Simulation summary

Task: estimate the ωB97M-V/SMD//B3LYP-D4 result for the aqueous cleavage of the Si-O bond of Si(OH)3-OSi(OH)3 (a cluster model of SiO2) by OH⁻ (1 further explicit water, etchant at 1 mol/L, associative path) (remark: this method missed its lab check; with so few waters the separated reactants lie too high, so the etchant seems too reactive).
Answer: ΔE‡_elec(gas) contribution to ΔG‡ (25 °C) 39.3 kJ mol⁻¹, contribution of implicit solvation to the free energy of activation at 25 °C 7.7 kJ mol⁻¹, zero-point vibrational energy (ZPVE) contribution to the Gibbs energy of activation at 25 °C 0.2 kJ mol⁻¹, thermal enthalpy term in the activation free energy at 25 °C -3.3 kJ mol⁻¹ and activation entropy term −TΔS‡ at 25 °C 7.7 kJ mol⁻¹

Task: estimate the ωB97M-V//ωB97X-D3(BJ) result for the gas-phase I-loss channel [TaCl3I]⁺ → [TaCl3]⁺ + I (remark: not checked against measurements).
Answer: reaction energy for dissociation at 0 K 3.28 eV

Task: estimate the r2SCAN-D4//PBE0-D3(BJ) result for the gas-phase reaction Co(MeCp)(chd) + H2 → CoH(chd) + MeCpH (chd: 1,3-cyclohexadiene) (remark: not checked against measurements; the saddle lies below the separated products; the products need a change of spin; oxidative addition wasn't searched).
Answer: ΔH‡ (298 K), one step, relative to separated reactants 182.6 kJ mol⁻¹

Task: estimate the r2SCAN+rVV10 result for wurtzite Al0.67Sc0.33N with La on 8.33% of the cation sites ((0001) film at +2% biaxial strain, one quasi-random Al28Sc16La4N48 cell, uniform polarization reversal through the layered hexagonal structure).
Answer: V‡ per cation site 22.91 Å3, ratio of lattice constants c/a at the transition state 1.351 and computed Eg (at the transition state) 1.5 eV

Q: What does PBEsol+SOC + Landauer transport give for the Σ39 (752)[-111] symmetric tilt grain boundary in bcc W (remark: the same calculation in r2SCAN missed its lab check)?
A: The specific resistance is 1.44 fΩ m², the average probability of electron reflection is 52.7 % and the G/A (Landauer) is 0.3652 ×10¹⁵ S/m².

Q: What does PBEsol give for a supported Ir_3 cluster on a single layer of WS2 (most favorable adsorption geometry found, cluster unreacted with the surface) (remark: the same calculation in r2SCAN+rVV10 missed its lab check)?
A: The cluster binding energy per atom vs. separated adatoms on the surface (positive = bound) is 1.08 eV, the E/atom above the bulk metal is 3.55 eV and the mean adsorption energy per atom relative to free atoms (positive = exothermic) is 4.82 eV.

Q: What does DD-r2SCAN give for a vacancy–tin defect pair (V_O–Sn_Hf) in m-HfO2 (O site in a shell of 3 Hf, mean radius 2.08 Å, charge states -1 and -2 with net moments of 1 μB and 0 μB respectively) (remark: such values missed their lab check)?
A: The structural relaxation energy of the q = -1 state from the atomic positions of the q = -2 state is 0.79 eV, the mean number of phonons emitted (Huang–Rhys factor) on relaxing in charge state -1 from the charge -2 geometry is 20, the effective phonon frequency ħΩ for charge state -1 in the -1/-2 configuration coordinate diagram is 31 meV, the structural relaxation energy of the q = -2 state from the atomic positions of the q = -1 state is 0.75 eV, the mean number of phonons emitted (Huang–Rhys factor) on relaxing in charge state -2 from the charge -1 geometry is 19 and the effective phonon frequency ħΩ for charge state -2 in the -1/-2 configuration coordinate diagram is 29 meV.

Task: estimate the transition-state theory on optB88-vdW//r2SCAN+rVV10 result for the reaction O-H* + Zr(NMe2)4 → O-Zr(NMe2)3* + HNMe2 (Zr(NMe2)4 = tetrakis(dimethylamido)zirconium) at a full inhibitor layer of acetic acid (bound by AcOH + OH* → C2H3O2* + H2O; 3.4 per nm²) on a-SiO2 with an OH site density of 4.1 sites/nm² (surface cell area 1.45 nm², p = 10 Pa) (remark: not checked against measurements; from a constrained structure, not a true saddle; one patch of a glass that a learned potential made; the slab has a lower form; with estimated vibrations).
Answer: log10 of the forward rate constant from the adsorbed state (s⁻¹) at 250 °C 2.7